RuIn₃ [P4₂/mnm] was studied in HSE, where its calculated least direct gap equals 1.08 eV and its calculated band gap with spin-orbit coupling equals 0.56 eV. orthorhombic SrRuO₃ was studied in r²SCAN, where its elongation of the equilibrium shape equals 1.07, its flatness of the equilibrium shape equals 1.033, its share of the equilibrium shape on its main form of face equals 25 %, its mean surface energy of the equilibrium shape equals 1.34 J/m², its formation energy of a 5 nm particle equals -1.924 eV per atom and its sphericity of the equilibrium shape equals 0.95. Within r²SCAN, a SrLaPt₈B₂(101̄0) slab [P6/mmm] is found to have a surface energy of 1.50 J/m². Within a search for surface states (r²SCAN), Cd3BeS4 [I-42m] (face: (1 0 2), atoms: as cut) is found to have a calculated part of the gap that surface states fill of 0.30 eV, a calculated reach of filled surface states into the gap of 0.03 eV and a calculated reach of empty surface states into the gap of 0.27 eV. Within rev-vdW-DF2, SrAcRh [Pmmn] is found to have a volume of 35.5 Å³ per atom. Ca₅CdO₆ [C2/m] was studied in HSE, where its calculated band gap equals 4.74 eV. EuAg₄Ga [Cmmm] was studied in r²SCAN (remark: the magnetic order is undecided), where its net moment equals 0.00 μB per atom. Within r²SCAN, Sr₃MgAu₃ [C2/m] is found to have a density of 7.32 g/cm³, an energy above competing phases of 22 meV/atom, a cohesive energy of 3.19 eV/atom and a states at Fermi level of 0.47 per eV per atom. Bi₃InSe₆ [R3m] was studied in the study of doping limits (r²SCAN+rVV10, against HSE06's band edges), where its n-type doping limit below the conduction-band bottom equals -0.08 eV. A neutral vacancy on the zinc sublattice in CuZn₂GaTe₄ [I4̄2m] was studied in r²SCAN, where its change of the net moment by a vacancy equals 0.00 μB. Within r²SCAN, AlGeTe3 [P-31m] is found to have an energy of formation of -0.30 eV per atom. CuGaOS [P4/nmm] was studied in r²SCAN, where its shear modulus equals 33 GPa and its Young's modulus equals 90 GPa. Within r²SCAN+rVV10, the (10-1) surface of InSn16(BF4)7F28 [Cm] (remark: perhaps lowered by a distortion) is found to have a surface energy of 0.20 J/m². Ca₂SiN₂ [P4₂/mbc] (spin-unpolarized) was studied in r²SCAN, where its energy of formation equals -1.19 eV per atom. Ta₅W₃ [P4/mmm] was studied in r²SCAN, where its density equals 17.67 g/cm³, its energy above competing phases equals 2 meV/atom, its cohesive energy equals 8.04 eV/atom and its states at Fermi level equals 0.86 per eV per atom. Sc₅HfRh₆ [Cmmm] was studied in r²SCAN, where its net moment equals 0.00 μB per atom. Within r²SCAN+rVV10, against HSE06's band edges, nickel incorporated on the indium sublattice in zinc-blende InAs is found to have a defect's acceptor level, above the valence-band top of 0.30 eV and a defect's deepest level, from the nearer band edge of 0.13 eV. a Gd₃Fe₂Ni₇(0001) slab [R3̄m] (slab: large) was studied in RPBE, where its adsorption energy of H2O by RPBE equals -0.59 eV, its adsorption energy of NH3 by RPBE equals -0.67 eV and its adsorption energy of H2O less that of NH3 by RPBE equals 0.078 eV. Ba₂BiInS₅ [Cmc2₁] was studied in HSE, where its calculated band gap equals 2.27 eV. In the lab, it shows a band gap of 1.55 eV. Sr₃Pd₂O₅ [Immm] was studied in HSE, where its calculated least direct gap equals 1.56 eV. Within r²SCAN, a Ca₄Hg₃Sb(3 1 4) slab [I4/mmm] is found to have a work function of 3.03 eV. An interstitial hydrogen atom in Ag₃AsS₄ [Pmn2₁] was studied in r²SCAN, against HSE06's band edges, where its defect's donor level, below the conduction-band bottom equals 0.67 eV, its defect's deepest level, from the nearer band edge equals 0.67 eV, its defect's acceptor level, above the valence-band top equals 0.89 eV and its formation energy of interstitial H⁺ at the valence-band top equals 0.25 eV. Within r²SCAN, a Pd₁₇In₄Se₄(2 1 0) slab [I4/m] is found to have a surface energy of 0.97 J/m². Within r²SCAN, La₃Si₂ [P4/mbm] is found to have an elongation of the equilibrium shape of 1.07, a flatness of the equilibrium shape of 1, a share of the equilibrium shape on its main form of face of 45 %, a mean surface energy of the equilibrium shape of 0.94 J/m², a formation energy of a 5 nm particle of -0.499 eV per atom and a sphericity of the equilibrium shape of 0.97.